Compound  Symmetry  System  Functional  Energy relative to the unstrained cell [meV/atom]  Mean in-plane stress, positive in tension [GPa]
LiGaSeS  I2₁2₁2₁, #24  ε_biax = +1.5% in the (001) plane, all other strains zero  r2SCAN  2.654  1.266